First-principles data

Crystal & Space group & Case & Method & Remark & Result \\
\hline
amorphous InGaZnO$_4$ quenched at 270 K/ps & - & O atom (bonded to 1 Ga and 2 Zn; 3.68 Å from the defect) at interstitial H (charge -1; as H on metal; nearest metals Ga at 1.7 Å, Zn at 1.8 Å, Zn at 2.6 Å, In at 3.0 Å and Ga at 3.1 Å) & LAK on r2SCAN geometries & such values missed their lab check; a learned potential made the glass; usually not the lowest form at this charge; the sign means little, as η is near 1 & quadrupole coupling C_Q of ¹⁷O 4.40 MHz \\
cubic indium arsenide & F$\bar{4}$3m, No. 216 & Be at the In position (Be$_{In}$) & r2SCAN+rVV10 & - & distance from the Be atom to its nearest neighbour, As (charge -1) 2.33 Å; displacement of the Be atom from the lattice site (charge -1) 0.07 Å \\
methylated amorphous SiO2 (a model of SiOCH), with 2.8 Si-CH3 and 1.4 OH per nm² & - & reaction O-H* + Mo(NtBu)2(NMe2)2 → O-Mo(NtBu)(NHtBu)(NMe2)2* (Mo(NtBu)2(NMe2)2 = bis(tert-butylimido)bis(dimethylamido)molybdenum), 1.45 nm² cell & rev-vdW-DF2//r2SCAN+rVV10 & not checked against measurements; one patch of a glass that a learned potential made; the slab may have a lower form & reaction energy (from the separated reactants to the adsorbed products) -1.12 eV \\
Al atom inserted into amorphous La$_2$Si$_2$O$_7$ & - & q = +1, cell-to-cell mean & RPA on r2SCAN's orbitals & not checked against measurements; a learned potential made the glass; a saddle is unconfirmed; a lower path may be missing; from 1 of 2 cells & change from r2SCAN in the barrier to migrate 10 Å from its lowest site 0.26 eV \\
tetragonal titanium aluminide (TiAl) & P4/mmm, No. 123 & self-supporting film (orientation (111), thickness 0.69 nm), slab of 3 atomic layers, Miller indices based on the 4-atom cell & DFT (r2SCAN) & magnetic here, unlike the bulk, perhaps spuriously; functionals differ widely on its moments & largest atomic magnetic moment 1.04 μB; lowest atomic magnetic moment (negative if opposed to the largest) -0.02 μB; net sum of the atomic magnetic moments (per 6-atom cell) 2.30 μB \\
monoclinic HfO2 & P21/c & Si on O's site, on the 4e site with 3 Hf + 1 O neighbours at a mean 2.19 Å & DFT (r2SCAN) & - & distance from the Si atom to its nearest neighbour, O (charge 0) 1.79 Å; displacement of the Si atom from the lattice site (charge 0) 1.25 Å; distance from the Si atom to its nearest neighbour, Hf (charge -2) 2.42 Å; displacement of the Si atom from the lattice site (charge -2) 1.29 Å; distance from the Si atom to its nearest neighbour, Hf (charge -3) 2.42 Å; displacement of the Si atom from the lattice site (charge -3) 1.29 Å \\
Zr4Al3 & P6/mmm & 0.2 at.% excess Al & PBEsol + transition-state theory with r2SCAN vibrations & the same calculation in r2SCAN missed its lab check on diffusion in compounds; leaves out a mechanism that could be faster; a lower path may exist & Arrhenius activation energy at 300 °C of the net-transport (not tracer) diffusivity of whole formula units (in the basal plane) 4.44 eV; log10 of the net-transport (not tracer) diffusivity of whole formula units in cm²/s at 100 °C (in the basal plane) -61.7; log10 of the net-transport (not tracer) diffusivity of whole formula units in cm²/s at 300 °C (in the basal plane) -40.7; log10 of the net-transport (not tracer) diffusivity of whole formula units in cm²/s at 400 °C (in the basal plane) -34.9 \\
the gas-phase insertion WF6 + SiH2 → W(SiH2F)F5 & - & - & r2SCAN-D4//ωB97X-D3(BJ) & the same calculation in ωB97M-V missed its lab check on transition metals' reaction enthalpies & reaction enthalpy at 298 K -200.8 kJ/mol \\
a-Al$_2$O$_3$ with an OH site density of 7.2 sites/nm² & - & inhibitor layer of 1,2-ethanedithiol (bound by ethanedithiol + OH* → C2H5S2* + H2O), surface cell area 1.11 nm² & r2SCAN+rVV10 & this method missed its lab check on layers' densities and losses; one patch of a glass that a learned potential made; the full layer is unfavourable at 200 °C and 100 Pa; the slab has a lower form & reaction energy per added molecule (from 1.8 to 2.7 per nm²) 0.20 eV; reaction energy per added molecule (from 2.7 to 3.6 per nm²) 0.59 eV \\
aqueous conversion of [Hf(C3H2O4)2(H2O)3] (capped trigonal prismatic, singlet, ligand bound by 4 carboxyl O) to [Hf(C3H2O4)(C3H3O4)(OH)(H2O)2] (pentagonal bipyramidal, singlet, ligand bound by 4 carboxyl O, protonated at carboxyl O) & - & balanced by liquid water; ligand, in any protonation state: malonate & ωB97M-V/SMD//B3LYP-D4 with 12 explicit outer waters and a learned potential's vibrations & not checked against measurements; unsure by about 10 kJ/mol & standard Gibbs energy change at 25 °C 47.0 kJ/mol \\
SiO2 on Si(001) & - & Si dangling bond (backed by three O) with B in place of the Si (charge 0; 3.3 Å into the amorphous SiO2 from the interface; nearest its centre are B at 0.0 Å, O at 1.4 Å and O at 1.4 Å) in a stack & PBEsol on HSE06 geometries & atoms' shifts narrowly missed their lab check; one small model of the interface & initial-state O 1s binding-energy shift caused by the defect (mean over 2 atoms 1.4 Å from the defect's centre, the lower in value of 2 sorts there) 0.15 eV; initial-state O 1s binding-energy shift caused by the defect (one atom 1.4 Å from the defect's centre, the higher in value of 2 sorts there) 0.19 eV; initial-state Si 2p binding-energy shift caused by the defect (one atom 2.7 Å from the defect's centre) 0.09 eV; initial-state Si 2p binding-energy shift caused by the defect (mean over 2 atoms 2.8 Å from the defect's centre) 0.11 eV; initial-state O 1s binding-energy shift caused by the defect (one atom 3.0 Å from the defect's centre) 0.02 eV; initial-state O 1s binding-energy shift caused by the defect (mean over 2 atoms 3.3 Å from the defect's centre) 0.04 eV \\
gaseous RuOBr4 & - & name: tetrabromooxoruthenium & ωB97M-V//ωB97X-D3(BJ) & not checked against measurements & vertical ionization energy 9.80 eV; adiabatic ionization energy (the cation is rearranged) 9.26 eV; adiabatic electron affinity 4.54 eV \\